compound & symmetry & functional & remark & result \\
\hline
C22H40N6NiO2 & P-1, triclinic & HSE06 & - & theoretical bandgap 4.88 eV \\
C17H13ClN2O & P-1, triclinic & r²SCAN+rVV10 & - & electron effective mass me* at 4° to [1−1−1] 1.5 mₑ; electron eff. mass (26° off the (100) normal) 4.4 mₑ; electron effective mass me* at 22° to [01−1] 30 mₑ \\
V6IrSn & Pm-3, cubic & r2SCAN & - & bare plasma frequency ωpl 2.71 eV; RMS Fermi velocity 2.07 ×10⁵ m/s; product of electrical resistivity ρ and carrier mean free path λ 15.3 ×10⁻¹⁶ Ω m² \\
MgNi7P2 & I4/mmm, tetragonal & r2SCAN & metallic, and in good metals electrons carry most of the heat & K/μ 2.24; longitudinal wave speed cL 6.35 km s⁻¹; transverse sound velocity 3.36 km s⁻¹; average sound velocity 3.75 km s⁻¹; θD 493 K; minimum lattice thermal conductivity κ_min 1.4 W/m-K \\